According to GGA-PBEsol, tetragonal CsKHCl (P4mm, no. 99) (-1.2% strain applied along the [001] axis) has a lowest zone-center optical phonon frequency (negative if imaginary) of 39.21 cm^-1, a direction-averaged optical dielectric constant of 2.655, a static refractive index n(0) averaged over directions of 1.629 and a linear birefringence (e-ray index minus o-ray index) of -0.035.